## amorphous Al2O3 with 7.2 OH/nm², reaction O-H* + MoO2Cl2 → O-MoO2Cl* + HCl at a full inhibitor layer of 1,2-ethanedithiol (bound by ethanedithiol + OH* → C2H5S2* + H2O; 2.7 per nm²), less one molecule per cell,, A = 1.11 nm², P = 10 Pa
transition-state theory on rev-vdW-DF2//r²SCAN+rVV10 results
remark: not checked against measurements; one patch of a glass that a learned potential made; the slab has a lower form; with estimated vibrations
log10 of the rate constant of the reaction from the adsorbed state in s⁻¹ (400 °C): 5.5

## amorphous Ta2O5 with 4.7 OH/nm², reaction O-HfCl3* + H2O → O-HfCl2(OH)* + HCl (co-reactant's ligand exchange; following O-H* + HfCl4 → O-HfCl3* + HCl; the grafted Hf is bonded to two O and one OH of the surface), in-plane supercell area 1.27 nm²
ωB97M-V//r²SCAN+rVV10 results
remark: not checked against measurements; one patch of a glass that a learned potential made
adsorption energy before reaction (negative if bound): -0.96 eV
reaction energy (from the separated reactants to the separated products, at the best site found): 0.13 eV

## single gas-phase pair of neutral C and Ta atoms, zero of energy at infinitely separated atoms, lowest electronic state obtained
scalar-relativistic Hartree-Fock results
remark: not checked against measurements; lacks spin-orbit coupling, which matters here
interaction energy (0.8 Å apart): 123.7 eV
interaction energy (0.9 Å apart): 72.34 eV
interaction energy (1 Å apart): 41.80 eV
interaction energy (1.1 Å apart): 23.96 eV
interaction energy (1.2 Å apart): 12.78 eV
interaction energy (1.3 Å apart): 6.069 eV

## As1 In1 (space group F-43m), Zr substituting for In at the (111) coherent twin boundary, ortho-twin, in the +1 charge state
DFT (r2SCAN) results
Bader charge of Zr (on the site nearest the fault plane): 1.78 e
distance from Zr to its nearest atom (on the site nearest the fault plane): 2.61 Å
Bader charge of Zr (far from the fault): 1.78 e
distance from Zr to its nearest atom (far from the fault): 2.619 Å

## Ga4 Pt13 Y6 (space group Im-3m), DFT-r2SCAN optimised crystal structure
DFT (r2SCAN) results
product ρλ of resistivity and mean free path (constant mean free path): 30.1 ×10⁻¹⁶ Ω m²

## (110) ZnF2, ligand transfer F* + SiHCl(CH3)2 → Cl* + SiHF(CH3)2, which hands Cl to a top Zn atom (originally bonded to 5 F), 1.65 nm² slab cell
r²SCAN+rVV10 results
length of the new Cl-Zn bond in the product: 2.60 Å

## Ca1 F2 (space group Fm-3m), interstitial H atom, ground-state configuration along the migration path
DFT (r2SCAN) results
remark: a rival form or path lies close; not checked against measurements
isotropic principal value of the elastic dipole (positive if it expands the crystal) (charge -1, Fermi level at the valence band top): 4.4 eV

## amorphous SiO2 with 4.1 OH groups/nm², C atom (in a molecule with no bond to the surface; bonded to 3 H and C; 2.9 Å above the adsorbate-free surface's top heavy atom) of intact adsorbed (3-aminopropyl)triethoxysilane, coverage 0.69 × 10¹⁴ cm⁻²
r²SCAN+rVV10 results
remark: one small patch, and a learned potential made the glass; the surface is metastable, as it has a lower form
bond length C-H: 1.09 Å
bond length C-C: 1.51 Å